| compound | symmetry | system | functional | remark | result |
|---|---|---|---|---|---|
| rhombohedral perovskite LaAlO3 | - | Al-site Co | HSE06 | this method missed its lab check on levels | emission width at 300 K (electron capture at charge +1) 0.63 eV |
| Ga7AlAs8 (gallium aluminum arsenide) | #216 | Ti interstitial defect, an ordered alloy | HSE06 | a lower state may be missing; this method missed its lab check on levels | emission width at 300 K (electron capture at charge +2) 0.20 eV |